First-principles data

When YSc2AlN4 (Pmmm) is calculated with PBEsol (remark: doubtful: it includes the strain energy of another functional's geometry), the energy of mixing ΔE_mix (reference states: YSc3N4 and YAl3N4, both in space group Pmmm) is 11.81 meV atom⁻¹.